When the (110) Sr2Ca surface [I4/mmm] (film 14.5 angstroms in thickness) is calculated with DFT-PBEsol, the near-Fermi-level density of states (DOS, window half-width ≈ 0.2 eV) is 1.299 states/eV per atom. When the (100) BaSn2Ge2 surface [I4/mmm] (film 7.4 angstroms in thickness) is calculated with DFT (r2SCAN) (remark: doubtful), the near-Fermi-level density of states (DOS, window half-width ≈ 0.2 eV) is 0.487 states/eV per atom. We ran hybrid DFT (HSE06) on the (100) surface of Hf6FeNi [I4/mmm] (8.9 Å film) and found that its near-Fermi-level density of states (DOS, window half-width ≈ 0.2 eV) is 0.736 states/eV per atom. When the (110) surface of HfMnIr2 [Fm-3m] (6.7 Å film) is calculated with PBEsol+SOC, the near-Fermi-level density of states (DOS, window half-width ≈ 0.2 eV) is 0.771 states/eV per atom, the largest local spin magnetic moment μ_spin is 3.873 μ_B and the maximum absolute local orbital moment is 0.104 μ_B. When BaScSi [P4/nmm] is calculated with DFT (r2SCAN), the near-Fermi-level density of states (DOS, window half-width ≈ 0.2 eV) is 0.953 states/eV per atom. When the (010) surface of Y3Ir [Pnma] (9.2 Å film) is calculated with hybrid DFT (HSE06), the near-Fermi-level density of states (DOS, window half-width ≈ 0.2 eV) is 1.013 states/eV per atom. We ran mBEEF on the (10-10) LaNi2Ga surface [P6_3/mmc] (film 14.4 angstroms in thickness) and found that its near-Fermi-level density of states (DOS, window half-width ≈ 0.2 eV) is 0.684 states/eV per atom. When the (11-20) Ru2PtAg surface [R3m] (film 4.1 angstroms in thickness) is calculated with DFT-PBEsol, the near-Fermi-level density of states (DOS, window half-width ≈ 0.2 eV) is 1.396 states/eV per atom. When La6AlSb2 [P-62m] is calculated with rMS-RPBEl, the near-Fermi-level density of states (DOS, window half-width ≈ 0.2 eV) is 1.265 states/eV per atom. When a sheet of Si2Te [Cmcm] (2 layers) is calculated with DFT (r2SCAN), the near-Fermi-level density of states (DOS, window half-width ≈ 0.2 eV) is 0.066 states/eV per atom. When the (100) CaMgPt2Al surface [I-4m2] (film 12.3 angstroms in thickness) is calculated with rev-vdW-DF2, the near-Fermi-level density of states (DOS, window half-width ≈ 0.2 eV) is 0.388 states/eV per atom. When the (110) CrMnCoSi surface [F-43m] (film 4.0 angstroms in thickness) is calculated with DFT (r2SCAN), the near-Fermi-level density of states (DOS, window half-width ≈ 0.2 eV) is 0.549 states/eV per atom, the spin polarization near the Fermi level is -0.19 % and the largest local spin magnetic moment μ_spin is 3.971 μ_B. When the (110) Nb3Au surface [P4/mmm] (film 11.9 angstroms in thickness) is calculated with r2SCAN+SOC, the near-Fermi-level density of states (DOS, window half-width ≈ 0.2 eV) is 0.872 states/eV per atom. When the (010) monoclinic WP2 surface (film 4.7 angstroms in thickness) is calculated with hybrid DFT (HSE06), the near-Fermi-level density of states (DOS, window half-width ≈ 0.2 eV) is 0.434 states/eV per atom. We ran HSE12+SOC on the (100) surface of La2YSb2 [P4/mbm] (12.5 Å film) and found that its near-Fermi-level density of states (DOS, window half-width ≈ 0.2 eV) is 0.746 states/eV per atom. We ran optPBE-vdW on the (10-10) Y6RuGa2 surface [P-62m] (film 13.4 angstroms in thickness) and found that its near-Fermi-level density of states (DOS, window half-width ≈ 0.2 eV) is 1.210 states/eV per atom. We ran DFT (r2SCAN) on GaSn2Sb [I-42d] and found that its near-Fermi-level density of states (DOS, window half-width ≈ 0.2 eV) is 0.019 states/eV per atom. When the (100) Hf2Zr2VN5 surface [C2/m] (film 13.7 angstroms in thickness) is calculated with HISS, the near-Fermi-level density of states (DOS, window half-width ≈ 0.2 eV) is 0.126 states/eV per atom, the spin polarization near the Fermi level is -32.51 % and the largest local spin magnetic moment μ_spin is 2.187 μ_B. We ran r2SCAN+rVV10 on Zr2Ni3Sn2 [R3m] and found that its near-Fermi-level density of states (DOS, window half-width ≈ 0.2 eV) is 0.443 states/eV per atom. We ran DFT (LDA) on the (101) surface of Sc5ZrIn4 [P4/mmm] (9.7 Å film) and found that its near-Fermi-level density of states (DOS, window half-width ≈ 0.2 eV) is 1.157 states/eV per atom. When a slab cut parallel to the (110) plane of Sr4ZnIn (ca. 8 Å thick, outermost indium exchanged for gallium) is calculated with DFT (r2SCAN), the near-Fermi-level density of states (DOS, window half-width ≈ 0.2 eV) is 0.848 states/eV per atom. We ran optPBE-vdW on a (111) film of Mn3Rh (about 8 Å thick, with Fe for the outermost Mn) (remark: doubtful) and found that its near-Fermi-level density of states (DOS, window half-width ≈ 0.2 eV) is 1.294 states/eV per atom, its spin polarization near the Fermi level is -17.16 % and its largest local spin magnetic moment μ_spin is 2.059 μ_B. We ran DFT (r2SCAN) on the (001) YCu4 surface [I4/mmm] (film 4.4 angstroms in thickness) (remark: doubtful) and found that its near-Fermi-level density of states (DOS, window half-width ≈ 0.2 eV) is 0.576 states/eV per atom. We ran OFR2 on Zr3ZnIn2 [P4/mmm] and found that its near-Fermi-level density of states (DOS, window half-width ≈ 0.2 eV) is 0.715 states/eV per atom. When Ti2RuB2 [P4/mbm] is calculated with mBEEF, the near-Fermi-level density of states (DOS, window half-width ≈ 0.2 eV) is 0.194 states/eV per atom. We ran r2SCAN+rVV10 on TiNiCuAl [F-43m] and found that its near-Fermi-level density of states (DOS, window half-width ≈ 0.2 eV) is 0.479 states/eV per atom and its mean Fermi velocity ⟨vF⟩ is 3.310 10⁵ m/s. We ran DFT-PBEsol on a slab cut parallel to the (11-20) plane of PtB (thickness t ≈ 9 Å) and found that its near-Fermi-level density of states (DOS, window half-width ≈ 0.2 eV) is 0.271 states/eV per atom. When the (111) surface of L12 MnPd3 [Pm-3m] (11.1 Å film) is calculated with DFT (r2SCAN) (remark: doubtful), the near-Fermi-level density of states (DOS, window half-width ≈ 0.2 eV) is 0.826 states/eV per atom. We ran DFT (LDA) on the (110) bcc Fe surface (film 9.9 angstroms in thickness) and found that its near-Fermi-level density of states (DOS, window half-width ≈ 0.2 eV) is 1.152 states/eV per atom, its spin polarization near the Fermi level is 19.89 %, its largest local spin magnetic moment μ_spin is 2.216 μ_B, its magnetocrystalline anisotropy K per atom (K > 0 for an easy axis) is 0.060 meV atom⁻¹, its magnetocrystalline anisotropy constant times film thickness, K·t (positive for an easy axis) is 0.891 mJ/m² and its orbital moment m_orb of the most strongly magnetic element is 0.044 μ_B. When the (101) Ru2IrSi3 surface [P4/mmm] (film 8.4 angstroms in thickness) is calculated with DFT (r2SCAN), the near-Fermi-level density of states (DOS, window half-width ≈ 0.2 eV) is 0.394 states/eV per atom. We ran DFT (r2SCAN) on Zr3Ti2N5 [Immm] and found that its near-Fermi-level density of states (DOS, window half-width ≈ 0.2 eV) is 0.358 states/eV per atom. When the (100) TiFe2Al5 surface [I4/mmm] (film 9.8 angstroms in thickness) is calculated with DFT-PBEsol, the near-Fermi-level density of states (DOS, window half-width ≈ 0.2 eV) is 0.897 states/eV per atom, the spin polarization near the Fermi level is -33.35 % and the largest local spin magnetic moment μ_spin is 2.234 μ_B.